In4AlGaAs3Sb3 (space group Cm) by PBE+D3(BJ) (remark: doubtful: it includes the strain energy of another functional's geometry) -> enthalpy of mixing ΔH$_{mix}$ from the P1 end members In$_4$Al$_2$As$_3$Sb$_3$ and In$_4$Ga$_2$As$_3$Sb$_3$ 2.279 meV atom⁻¹